| formula | symmetry | case | theory | remark | result |
|---|---|---|---|---|---|
| LiO8 | Cm | +1.5% shear strain between [010] and [100] | r2SCAN | doubtful: two programs disagree under PBEsol | mean distance to the closest neighbouring atom 1.315 Å; shortest center-to-vertex distance in the O coordination polyhedron 1.210 Å; longest O bond length in the first coordination shell 1.235 Å |
| IrRbS2 | P-3m1 | constrained to the KIrS2 lattice | r2SCAN | - | mean distance to the closest neighbouring atom 2.592 Å; average of the 14 shortest interatomic distances from the Rb site 3.432 Å |
| Al4CuIr2 | R-3m | [1-100]–[11-20] shear strain: +1.5% | r2SCAN | - | mean distance to the closest neighbouring atom 2.499 Å; shortest center-to-vertex distance in the Ir coordination polyhedron 2.470 Å; longest Ir bond length in the first coordination shell 2.901 Å |
| CoScZnZr | P4mm | [001]–[100] shear strain: +3% | r2SCAN | - | mean distance to the closest neighbouring atom 2.761 Å; shortest center-to-vertex distance in the Zn coordination polyhedron 2.844 Å; longest Zn bond length in the first coordination shell 3.314 Å |
| Ag2Pb2S3 | C2/m | constrained to the Na2Pb2S3 lattice | HSE06 | - | mean distance to the closest neighbouring atom 2.682 Å; average of the 4 shortest interatomic distances from the Ag site 2.717 Å |
| ordered AlP0.6As0.4 | R3m | (0001) biaxial strain, ε∥ = +2.4%, ε⊥ = 0 | r2SCAN | - | mean distance to the closest neighbouring atom 2.414 Å; shortest center-to-vertex distance in the As coordination polyhedron 2.468 Å; longest As bond length in the first coordination shell 2.475 Å |
| LiOPSr2 | P4/mmm | constrained to the LiSr2AsO lattice | HSE06 | - | mean distance to the closest neighbouring atom 2.496 Å; average of the 12 shortest interatomic distances from the P site 3.363 Å |
| NaTe | P63/mmc | on the lattice of NaSe | r2SCAN | - | mean distance to the closest neighbouring atom 2.885 Å; average Te-site bond length (first coordination sphere) 2.767 Å |